Computed values

Q: What does r²SCAN give for ZnPt4Ni3 (I4/mmm, #139)?
A: The modulus of rigidity is 86.9 GPa, the modulus of elasticity is 230 GPa, the Poisson's ratio ν is 0.32, the density is 15.8 g/cm³, the bulk modulus B is 218 GPa and the universal anisotropy index A^U is 0.72.

Q: What does r²SCAN give for ZrHfP2 (P6_3mc, #186)?
A: The modulus of rigidity is 88.1 GPa, the modulus of elasticity is 220 GPa, the Poisson's ratio ν is 0.25, the density is 7.51 g/cm³, the bulk modulus B is 146 GPa and the universal anisotropy index A^U is 0.61.

Task: estimate the r²SCAN result for InCuCoZr (F-43m, #216).
Answer: modulus of rigidity 68.2 GPa, modulus of elasticity 174 GPa, Poisson's ratio ν 0.28, density 8.47 g/cm³, bulk modulus B 130 GPa and universal anisotropy index A^U 0.50

Q: What does r²SCAN+rVV10 give for Sb3SeS3 (P-1, #2)?
A: The modulus of rigidity is 9.5 GPa, the modulus of elasticity is 24.0 GPa, the Poisson's ratio ν is 0.26, the density is 4.64 g/cm³, the bulk modulus B is 16.0 GPa and the universal anisotropy index A^U is 2.8.

Q: What does r²SCAN give for CsSb(SO4)2 (P212121)?
A: The modulus of rigidity is 12.6 GPa, the modulus of elasticity is 31.8 GPa, the Poisson's ratio ν is 0.26, the density is 3.88 g/cm³, the bulk modulus B is 19.7 GPa and the universal anisotropy index A^U is 1.0.

Task: estimate the r²SCAN result for TaIrO4 (I4_1md, #109).
Answer: modulus of rigidity 87.5 GPa, modulus of elasticity 236 GPa, Poisson's ratio ν 0.35, density 10.7 g/cm³, bulk modulus B 265 GPa and universal anisotropy index A^U 3.1

Q: What does r²SCAN+rVV10 give for ZnInAsTe (R3m)?
A: The modulus of rigidity is 26.0 GPa, the modulus of elasticity is 67.5 GPa, the Poisson's ratio ν is 0.30, the density is 5.64 g/cm³, the bulk modulus B is 55.6 GPa and the universal anisotropy index A^U is 0.72.

Q: What does r²SCAN give for InMnV6 (Pm-3, #200)?
A: The modulus of rigidity is 86.2 GPa, the modulus of elasticity is 218 GPa, the Poisson's ratio ν is 0.27, the density is 6.99 g/cm³, the bulk modulus B is 156 GPa and the universal anisotropy index A^U is 0.16.